{"compound": "Rb4Hf4Ge3O16", "space_group": "#1", "system": "gap: HSE06, wavelength: 420, thickness: 500", "method": "r2SCAN with independent particles and HSE06's gap, at 420 nm", "real part of the refractive index at 420 nm (provided the direct gap exceeds the photon energy)": 1.67, "refractive-index anisotropy Δn at 420 nm (when below the direct energy gap)": 0.006}